DFT results

formula, symmetry, case, functional, remark, result
V₆N₂O, P-31m, -, HSE06 hybrid DFT, -, calculated energy gap 0.0 eV
Li₂PbSSe₂, Cmc2₁, -, optB88-vdW, -, directional harmonic mean hole mass ⟨1/m_h*⟩⁻¹ 2.077 m₀
1T-Gd₂CCl₂, P-3m1, -, HISS, -, largest atomic spin magnetic moment 7.010 μ_B
In₂HfZn₃, P4/mmm, -, r2SCAN meta-GGA, without LO-TO splitting, maximum zone-center phonon frequency (no LO-TO splitting) 140 cm⁻¹
Lu₄Ir₂AgAuC₂, I4/mmm, -, HISS, -, V/N 18 Å³/atom
MgZn₂Ga₂O₆, R3m, -, SevenNet-l3i5 (machine-learned potential), -, bulk modulus 149 GPa
CoCuTi₂, Imm2, -, HSE12s, doubtful: it relaxed to a cell whose proportions differ from the given one's by over 8%, calculated energy gap 0.0 eV
CsNaS, R-3m, -, vdW-DF, -, effective mass of electrons 0.32 m₀
PtGe2, Fm-3m, on the lattice of PtSn2, GGA-PBEsol, -, wavenumber of the lowest-lying optical phonon at the Brillouin zone centre (negative if imaginary) 76.83 cm⁻¹
VMoGe4, C2/m, -, GGA-PBEsol, -, density of electronic states g(E) within roughly 0.4 eV on either side of the Fermi level 0.382 states/eV per atom; Voigt–Reuss–Hill shear modulus 128.5 GPa; aggregate Young's modulus Y (VRH) 305.5 GPa; highest Γ-point phonon frequency of the simulation cell 277.2 cm⁻¹; VRH Poisson's ratio 0.188; isotropic aggregate V_P 6.346 km/s
Ba₃Sc₂S₆, I4/mmm, -, r2SCAN+D3(BJ), without LO-TO splitting, maximum zone-center phonon frequency (no LO-TO splitting) 415 cm⁻¹
Ca2PdAu, Fm-3m, -, GGA-PBEsol, -, wavenumber of the lowest-lying optical phonon at the Brillouin zone centre (negative if imaginary) 56.38 cm⁻¹
Ga₃BN₄, P-43m, -, HSE06 hybrid DFT, -, ΔE_mix vs. F-43m BN and F-43m GaN 215.9 meV/atom
AgSbSn, I4mm, -, PET-MAD-S 1.6 (machine-learned potential), -, V/N 24 Å³/atom
Ag₂SrGeCl₆, R3, -, r2SCAN+rVV10+SOC, -, effective mass of electrons 1.13 m₀
WRu2Zn, Fm-3m, at 10 GPa, GGA-PBEsol, -, V/N 13 Å³/atom